Calculated properties

DFT-PBEsol predicts that TiO2 in the rutile structure ((110) film at -2% biaxial strain, space group Imma, the ideal rutile cell's axes a ≤ b, single domain at 0 K and fixed strain) (remark: the same calculation in r2SCAN+rVV10 missed its lab check; undoped rutile TiO2 comes out much too soft) has an effective dielectric constant perpendicular to the film plane over a ±1 MV/cm field range of 114, a P(1 MV/cm) − P(0) along the film normal of 10.02 μC/cm2 and an energy density ∫E dP on charging to 1 MV/cm along the surface normal of 5.28 J/cm³.
r2SCAN+rVV10 with PBEsol's Born charges and ε∞ predicts that KTaO3 (perovskite) ((001)-oriented film under -1% biaxial strain, space group P4mm, pseudocubic axes with a ≤ b, single domain, 0 K, constant strain) (remark: this method missed its lab check; functionals disagree on how polar it is; seems to include a switch that may be irreversible; the cell is polar, so this may be a frozen ferroelectric's response; the soft mode is very sensitive to the pseudopotentials) has an effective dielectric constant perpendicular to the film plane over a ±1 MV/cm field range of 213, a polarisation response to a 1 MV/cm field normal to the film, in the less polarisable sense of 7.01 μC/cm2 and an out-of-plane energy storage density at 1 MV/cm (stiffer polarity) of 2.88 J/cm³.
r2SCAN+rVV10 with PBEsol's Born charges and ε∞ gives TiO2 in the rutile structure with Si occupying 2 of the Ti sites in 8 formula units (fixed-strain, single-domain calculation at 0 K on one stress-free quasirandom Cm structure, a ≤ b in the ideal rutile basis) (remark: this method missed its lab check; the cell is polar, so this may be a frozen ferroelectric's response; undoped rutile TiO2 comes out much too soft) a large-signal permittivity along b over ±1 MV/cm of 79.3, a change in b-axis polarization from 0 to 1 MV/cm, for the stiffer sign of the field of 6.71 μC/cm2, a b-axis energy storage density (ESD) at 1 MV/cm in the stiffer sense of 3.18 J/cm³, an induced polarization ΔP at E = 1 MV/cm in the more polarizable sense of b of 7.16 μC/cm2 and an ESD at 1 MV/cm along b (softer bias polarity) of 3.47 J/cm³.
r2SCAN+rVV10 with PBEsol's Born charges and ε∞ predicts that Ruddlesden-Popper-type Sr4Ti3O10 ((001) film at +1% biaxial strain, space group Fmm2, the ideal Ruddlesden-Popper cell's axes a ≤ b, single domain at 0 K and fixed strain) (remark: this method missed its lab check; functionals disagree on whether it's polar; the cell is polar, so this may be a frozen ferroelectric's response) has an effective dielectric constant perpendicular to the film plane over a ±1 MV/cm field range of 33.5, a P(1 MV/cm) − P(0) along the film normal of 2.88 μC/cm2 and an energy density ∫E dP on charging to 1 MV/cm along the surface normal of 1.44 J/cm³.
r2SCAN+rVV10 with PBEsol's Born charges and ε∞ predicts that CaZrO3 (perovskite) ((001)-oriented film under -1% biaxial strain, space group P21/m, pseudocubic axes with a ≤ b, single domain, 0 K, constant strain) (remark: not checked against measurements) has an effective dielectric constant perpendicular to the film plane over a ±1 MV/cm field range of 31.4, a P(1 MV/cm) − P(0) along the film normal of 2.69 μC/cm2 and an energy density ∫E dP on charging to 1 MV/cm along the surface normal of 1.34 J/cm³.
r2SCAN+rVV10 with PBEsol's Born charges and ε∞ gives BaTiO3 (perovskite) ((110) film clamped to the lattice of SrRuO3, space group Amm2, pseudocubic axes a ≤ b, single domain at 0 K and fixed strain) (remark: this method missed its lab check; the cell is polar, so this may be a frozen ferroelectric's response) an effective dielectric constant perpendicular to the film plane over a ±1 MV/cm field range of 35.8, a polarisation response to a 1 MV/cm field normal to the film, in the less polarisable sense of 2.88 μC/cm2 and an out-of-plane energy storage density at 1 MV/cm (stiffer polarity) of 1.41 J/cm³.
DFT (LDA) predicts that a superlattice of alternating rutile TiO2 and GeO2 layers in the (001) orientation (1 and 1 cation planes in turn, stress-free, space group Cmmm, the ideal rutile cell's axes a ≤ b, single domain at 0 K and fixed strain) (remark: the same calculation in r2SCAN+rVV10 missed its lab check; undoped rutile TiO2 comes out much too soft) has an out-of-plane dielectric constant between fields of ±1 MV/cm of 102, a change in cross-plane polarization from 0 to 1 MV/cm of 8.93 μC/cm2 and an energy storage density at 1 MV/cm perpendicular to the layers of 4.18 J/cm³.
r2SCAN+rVV10 with PBEsol's Born charges and ε∞ gives perovskite SrSnO3 ((001) film at -3% biaxial strain, space group I4/mcm, pseudocubic axes a ≤ b, single domain at 0 K and fixed strain) (remark: not checked against measurements) an effective dielectric constant perpendicular to the film plane over a ±1 MV/cm field range of 16.4, a P(1 MV/cm) − P(0) along the film normal of 1.37 μC/cm2 and an energy density ∫E dP on charging to 1 MV/cm along the surface normal of 0.68 J/cm³.
DFT (LDA) predicts that Sr/F co-substituted rutile TiO2 (1 Ti-site Sr and 2 O-site F per 8 f.u.) (single-domain Imm2 phase, lowest-energy configuration sampled, clamped at its stress-free lattice, 0 K, parent rutile axes ordered a ≤ b) (remark: the same calculation in r2SCAN+rVV10 missed its lab check; undoped rutile TiO2 comes out much too soft) has a large-signal permittivity along b over ±1 MV/cm of 33.4, a change in b-axis polarization from 0 to 1 MV/cm, for the stiffer sign of the field of 2.84 μC/cm2, a b-axis energy storage density (ESD) at 1 MV/cm in the stiffer sense of 1.41 J/cm³, an induced polarization ΔP at E = 1 MV/cm in the more polarizable sense of b of 2.90 μC/cm2 and an ESD at 1 MV/cm along b (softer bias polarity) of 1.44 J/cm³.
r2SCAN+rVV10 with PBEsol's Born charges and ε∞ predicts that a (110) superlattice of perovskite SrTiO3 and LaAlO3 (3 and 1 cation planes in turn, stress-free, space group Pmma, pseudocubic axes a ≤ b, single domain at 0 K and fixed strain) (remark: this method missed its lab check; omits the quantum motion that keeps real SrTiO3 non-polar) has an out-of-plane dielectric constant between fields of ±1 MV/cm of 88.5, a change in cross-plane polarization from 0 to 1 MV/cm of 7.75 μC/cm2 and an energy storage density at 1 MV/cm perpendicular to the layers of 3.80 J/cm³.
DFT (LDA) gives perovskite SrTiO3 with 2 Y for Ti and 1 O vacancy in 8 formula units (lowest arrangement found, stress-free, space group P1, pseudocubic axes a ≤ b ≤ c, single domain at 0 K and fixed strain) (remark: the same calculation in r2SCAN+rVV10 missed its lab check; the cell is polar, so this may be a frozen ferroelectric's response; omits the quantum motion that keeps real SrTiO3 non-polar) a secant permittivity along a between ±1 MV/cm of 50.6, a polarization change ΔP along a under 1 MV/cm applied in the dielectrically stiffer sense of 3.28 μC/cm2, an energy storage density at 1 MV/cm along the a axis, in the stiffer sense of 1.59 J/cm³, a ΔPa at E = 1 MV/cm (softer polarity) of 5.51 μC/cm2 and an energy storage density (ESD) at 1 MV/cm in the softer of the ±a directions of 3.30 J/cm³.
DFT-PBEsol predicts that BaTiO3 (perovskite) ((001)-oriented film under -2% biaxial strain, space group P4mm, pseudocubic axes with a ≤ b, single domain, 0 K, constant strain) (remark: the same calculation in r2SCAN+rVV10 missed its lab check; the cell is polar, so this may be a frozen ferroelectric's response) has an effective dielectric constant perpendicular to the film plane over a ±1 MV/cm field range of 23.5, a polarisation response to a 1 MV/cm field normal to the film, in the less polarisable sense of 1.95 μC/cm2 and an out-of-plane energy storage density at 1 MV/cm (stiffer polarity) of 0.96 J/cm³.
r2SCAN+rVV10 with PBEsol's Born charges and ε∞ predicts that Ba-alloyed SrTiO3 perovskite with 1 Ba on the Sr sublattice per 4 formula units ((001) film at +3% biaxial strain, space group Pmm2, pseudocubic axes a ≤ b, single domain at 0 K and fixed strain) (remark: this method missed its lab check; for one orientation of the dopants; the cell is polar, so this may be a frozen ferroelectric's response; its symmetry isn't settled; omits the quantum motion that keeps real SrTiO3 non-polar) has an effective dielectric constant perpendicular to the film plane over a ±1 MV/cm field range of 64.2, a P(1 MV/cm) − P(0) along the film normal of 5.60 μC/cm2 and an energy density ∫E dP on charging to 1 MV/cm along the surface normal of 2.76 J/cm³.
DFT-PBEsol predicts that a superlattice of alternating rutile TiO2 and SnO2 layers in the (110) orientation (2 cation layers alternating with 2, unstressed P-1 phase, parent rutile axes with a ≤ b, single-domain state at 0 K, strain held fixed) (remark: the same calculation in r2SCAN+rVV10 missed its lab check; undoped rutile TiO2 comes out much too soft) has an out-of-plane dielectric constant between fields of ±1 MV/cm of 24.6, a change in cross-plane polarization from 0 to 1 MV/cm of 2.09 μC/cm2 and an energy storage density at 1 MV/cm perpendicular to the layers of 1.04 J/cm³.
DFT (LDA) gives Ba-alloyed SrTiO3 perovskite with 1 Ba on the Sr sublattice per 4 formula units ((111) film clamped to the lattice of SrRuO3, space group Pm, pseudocubic axes a ≤ b ≤ c, single domain at 0 K and fixed strain) (remark: the same calculation in r2SCAN+rVV10 missed its lab check; functionals disagree on how polar it is; for one orientation of the dopants; seems to include a switch that may be irreversible; the cell is polar, so this may be a frozen ferroelectric's response; its symmetry isn't settled; omits the quantum motion that keeps real SrTiO3 non-polar) an effective dielectric constant perpendicular to the film plane over a ±1 MV/cm field range of 293, a polarisation response to a 1 MV/cm field normal to the film, in the less polarisable sense of 15.90 μC/cm2 and an out-of-plane energy storage density at 1 MV/cm (stiffer polarity) of 5.68 J/cm³.
DFT-PBEsol predicts that a cell of 16 MgO formula units in the NaCl structure with 1 Be substituting for Mg ((111) film at +2% biaxial strain, space group Cm, pseudocubic axes a ≤ b ≤ c, single domain at 0 K and fixed strain) (remark: not checked against measurements; r2SCAN+rVV10 misses the rise in permittivity seen in real (Be,Mg)O films) has an effective dielectric constant perpendicular to the film plane over a ±1 MV/cm field range of 11.1, a P(1 MV/cm) − P(0) along the film normal of 0.89 μC/cm2 and an energy density ∫E dP on charging to 1 MV/cm along the surface normal of 0.45 J/cm³.
DFT (LDA) predicts that a (110) superlattice of perovskite SrTiO3 and SrHfO3 (1 and 1 cation planes in turn, stress-free, space group P21, pseudocubic axes a ≤ b, single domain at 0 K and fixed strain) (remark: the same calculation in r2SCAN+rVV10 missed its lab check; the cell is polar, so this may be a frozen ferroelectric's response; omits the quantum motion that keeps real SrTiO3 non-polar) has an out-of-plane dielectric constant between fields of ±1 MV/cm of 50.6, a change in cross-plane polarization from 0 to 1 MV/cm of 4.40 μC/cm2 and an energy storage density at 1 MV/cm perpendicular to the layers of 2.19 J/cm³.
DFT-PBEsol predicts that perovskite SrTiO3 with 1 Hf for Ti in 4 formula units ((001) film at +2% biaxial strain, space group P1, pseudocubic axes a ≤ b, single domain at 0 K and fixed strain) (remark: the same calculation in r2SCAN+rVV10 missed its lab check; for one orientation of the dopants; seems to include a switch that may be irreversible; the cell is polar, so this may be a frozen ferroelectric's response; omits the quantum motion that keeps real SrTiO3 non-polar) has an effective dielectric constant perpendicular to the film plane over a ±1 MV/cm field range of 162, a polarisation response to a 1 MV/cm field normal to the film, in the less polarisable sense of 5.10 μC/cm2 and an out-of-plane energy storage density at 1 MV/cm (stiffer polarity) of 2.35 J/cm³.
DFT-PBEsol gives SrZrO3 (perovskite) (biaxially strained (001) film, ε = +3%, Pnma structure, apc ≤ bpc, single domain, clamped (constant strain), T = 0 K) (remark: not checked against measurements) an effective dielectric constant perpendicular to the film plane over a ±1 MV/cm field range of 33.5, a P(1 MV/cm) − P(0) along the film normal of 2.88 μC/cm2 and an energy density ∫E dP on charging to 1 MV/cm along the surface normal of 1.44 J/cm³.
DFT-PBEsol gives Ca-alloyed SrTiO3 perovskite with 4 Ca on the Sr sublattice per 8 formula units (one quasi-random cell, (001) film at +3% biaxial strain, space group Pm, pseudocubic axes a ≤ b, single domain at 0 K and fixed strain) (remark: the same calculation in r2SCAN+rVV10 missed its lab check; the perovskite cell's tilts and polarity may come from its cation order; for one orientation of the dopants; the cell is polar, so this may be a frozen ferroelectric's response; omits the quantum motion that keeps real SrTiO3 non-polar) an effective dielectric constant perpendicular to the film plane over a ±1 MV/cm field range of 47.1, a P(1 MV/cm) − P(0) along the film normal of 4.08 μC/cm2 and an energy density ∫E dP on charging to 1 MV/cm along the surface normal of 2.04 J/cm³.
DFT (LDA) predicts that perovskite SrTiO3 with 1 V_Ti + 2 V_O per 4 f.u. (lowest-energy configuration found, relaxed at zero stress, space group Cm, pseudocubic axes a ≤ b ≤ c, single domain, clamped, 0 K) (remark: the same calculation in r2SCAN+rVV10 missed its lab check; functionals disagree on whether it's polar; the cell is polar, so this may be a frozen ferroelectric's response; omits the quantum motion that keeps real SrTiO3 non-polar) has an effective dielectric constant along the c axis over a ±1 MV/cm field range of 78.9, a polarization change ΔP along c under an applied field of 1 MV/cm of 6.90 μC/cm2 and a stored energy density ∫E dP from 0 to 1 MV/cm along c of 2.82 J/cm³.
DFT-PBEsol predicts that TiO2 in the rutile structure ((101) film strained 25% of the way to the lattice of RhO2, space group P21/c, the ideal rutile cell's axes, single domain at 0 K and fixed strain) (remark: the same calculation in r2SCAN+rVV10 missed its lab check; its symmetry isn't settled; undoped rutile TiO2 comes out much too soft) has an effective dielectric constant perpendicular to the film plane over a ±1 MV/cm field range of 352, a P(1 MV/cm) − P(0) along the film normal of 31.07 μC/cm2 and an energy density ∫E dP on charging to 1 MV/cm along the surface normal of 10.77 J/cm³.
DFT-PBEsol predicts that anatase TiO2 with 2 In for Ti and 2 interstitial Li in 8 formula units (lowest arrangement found, stress-free, space group P1, the ideal anatase cell's axes a ≤ b, single domain at 0 K and fixed strain) (remark: the same calculation in r2SCAN+rVV10 missed its lab check) has a secant permittivity along a between ±1 MV/cm of 38.5, a polarization change ΔP along a under 1 MV/cm applied in the dielectrically stiffer sense of 3.28 μC/cm2, an energy storage density at 1 MV/cm along the a axis, in the stiffer sense of 1.61 J/cm³, a ΔPa at E = 1 MV/cm (softer polarity) of 3.36 μC/cm2 and an energy storage density (ESD) at 1 MV/cm in the softer of the ±a directions of 1.66 J/cm³.
DFT (LDA) gives anatase TiO2 with 1 La for Ti and 1 Sb for Ti in 8 formula units (lowest arrangement found, stress-free, space group P1, the ideal anatase cell's axes a ≤ b, single domain at 0 K and fixed strain) (remark: the same calculation in r2SCAN+rVV10 missed its lab check; the cell is polar, so this may be a frozen ferroelectric's response) a large-signal permittivity along b over ±1 MV/cm of 55.3, a change in b-axis polarization from 0 to 1 MV/cm, for the stiffer sign of the field of 4.52 μC/cm2, a b-axis energy storage density (ESD) at 1 MV/cm in the stiffer sense of 2.01 J/cm³, an induced polarization ΔP at E = 1 MV/cm in the more polarizable sense of b of 5.09 μC/cm2 and an ESD at 1 MV/cm along b (softer bias polarity) of 2.28 J/cm³.
DFT (LDA) predicts that the anatase polymorph of TiO2 doped substitutionally with 1 Al (for Ti) and interstitially with 1 H per 16 formula units (energetically most favorable arrangement found, stress-free cell (P1), referred to ideal anatase axes with a ≤ b, mechanically clamped single-domain response at 0 K) (remark: the same calculation in r2SCAN+rVV10 missed its lab check) has a large-signal permittivity along b over ±1 MV/cm of 47.2, a b-axis polarisation at 1 MV/cm relative to zero field of 4.09 μC/cm2 and a charged energy density for a b-axis field of 1 MV/cm of 2.03 J/cm³.
DFT (LDA) gives TiO2:Sc (rutile, 2 Sc_Ti + 1 V_O in 8 f.u.) (MoO2-clamped (101) epitaxial film, most stable arrangement identified, space group P1, ideal rutile axis convention, fixed-strain monodomain values at 0 K) (remark: the same calculation in r2SCAN+rVV10 missed its lab check; undoped rutile TiO2 comes out much too soft) an effective dielectric constant perpendicular to the film plane over a ±1 MV/cm field range of 36.3, a polarisation response to a 1 MV/cm field normal to the film, in the less polarisable sense of 3.12 μC/cm2 and an out-of-plane energy storage density at 1 MV/cm (stiffer polarity) of 1.55 J/cm³.
DFT-PBEsol predicts that Sr-substituted rutile TiO2 with interstitial hydrogen (16-f.u. supercell, 1 Sr_Ti, 2 H_i) (most stable configuration found, fully relaxed cell, P1 symmetry, parent rutile axes a ≤ b, monodomain response at 0 K and fixed strain) (remark: the same calculation in r2SCAN+rVV10 missed its lab check; the rutile cell can't hold a distortion that may lower it; undoped rutile TiO2 comes out much too soft) has an effective dielectric constant along the c axis over a ±1 MV/cm field range of 171, a polarization change ΔP from 0 to 1 MV/cm along the stiffer of the ±c directions of 13.95 μC/cm2, a stored energy density at 1 MV/cm along c (stiffer field polarity) of 6.65 J/cm³, a field-induced polarization at 1 MV/cm along c (softer field polarity) of 16.15 μC/cm2 and a volumetric energy density stored on charging to 1 MV/cm along c with the softer bias polarity of 7.97 J/cm³.
DFT (LDA) gives TiO2:Ca (rutile, 1 Ca_Ti + 1 V_O in 16 f.u.) (lowest arrangement found, stress-free, space group Fmm2, the ideal rutile cell's axes a ≤ b, single domain at 0 K and fixed strain) (remark: the same calculation in r2SCAN+rVV10 missed its lab check; the rutile cell can't hold a distortion that may lower it; the cell is polar, so this may be a frozen ferroelectric's response; undoped rutile TiO2 comes out much too soft) an effective dielectric constant along the c axis over a ±1 MV/cm field range of 195, a polarization change ΔP along c under an applied field of 1 MV/cm of 17.21 μC/cm2 and a stored energy density ∫E dP from 0 to 1 MV/cm along c of 8.03 J/cm³.
r2SCAN+rVV10 with PBEsol's Born charges and ε∞ gives Sc-substituted rutile TiO2 with interstitial hydrogen (16-f.u. supercell, 1 Sc_Ti, 1 H_i) (most stable configuration found, fully relaxed cell, P1 symmetry, parent rutile axes a ≤ b, monodomain response at 0 K and fixed strain) (remark: this method missed its lab check; the rutile cell can't hold a distortion that may lower it; functionals disagree on how polar it is; the cell is polar, so this may be a frozen ferroelectric's response; undoped rutile TiO2 comes out much too soft) an effective dielectric constant along the c axis over a ±1 MV/cm field range of 240, a polarization change ΔP from 0 to 1 MV/cm along the stiffer of the ±c directions of 16.99 μC/cm2, a stored energy density at 1 MV/cm along c (stiffer field polarity) of 7.48 J/cm³, a field-induced polarization at 1 MV/cm along c (softer field polarity) of 25.40 μC/cm2 and a volumetric energy density stored on charging to 1 MV/cm along c with the softer bias polarity of 10.39 J/cm³.
DFT (LDA) gives rutile TiO2 with 1 Si for Ti in 8 formula units ((110) film at 0% biaxial strain, space group C2/m, the ideal rutile cell's axes a ≤ b, single domain at 0 K and fixed strain) (remark: the same calculation in r2SCAN+rVV10 missed its lab check; for one orientation of the dopants; undoped rutile TiO2 comes out much too soft) an effective dielectric constant perpendicular to the film plane over a ±1 MV/cm field range of 81.3, a P(1 MV/cm) − P(0) along the film normal of 7.11 μC/cm2 and an energy density ∫E dP on charging to 1 MV/cm along the surface normal of 3.63 J/cm³.
DFT-PBEsol predicts that anatase TiO2 co-doped with 1 In and 1 Sb on Ti sites per 8 formula units (energetically most favorable arrangement found, stress-free cell (P1), referred to ideal anatase axes with a ≤ b, mechanically clamped single-domain response at 0 K) (remark: the same calculation in r2SCAN+rVV10 missed its lab check; the cell is polar, so this may be a frozen ferroelectric's response) has a large-signal permittivity along b over ±1 MV/cm of 67.2, a change in b-axis polarization from 0 to 1 MV/cm, for the stiffer sign of the field of 4.92 μC/cm2, a b-axis energy storage density (ESD) at 1 MV/cm in the stiffer sense of 2.18 J/cm³, an induced polarization ΔP at E = 1 MV/cm in the more polarizable sense of b of 6.79 μC/cm2 and an ESD at 1 MV/cm along b (softer bias polarity) of 2.90 J/cm³.
DFT-PBEsol predicts that TiO2:Zn (rutile, 1 Zn_Ti + 1 V_O in 8 f.u.) (most stable configuration found, fully relaxed cell, monoclinic Cm, parent rutile axes with a ≤ b, monodomain, constant strain, T = 0 K) (remark: the same calculation in r2SCAN+rVV10 missed its lab check; the cell is polar, so this may be a frozen ferroelectric's response; undoped rutile TiO2 comes out much too soft) has an effective dielectric constant along the c axis over a ±1 MV/cm field range of 103, a polarization change ΔP from 0 to 1 MV/cm along the stiffer of the ±c directions of 8.09 μC/cm2, a stored energy density at 1 MV/cm along c (stiffer field polarity) of 3.80 J/cm³, a field-induced polarization at 1 MV/cm along c (softer field polarity) of 10.00 μC/cm2 and a volumetric energy density stored on charging to 1 MV/cm along c with the softer bias polarity of 4.95 J/cm³.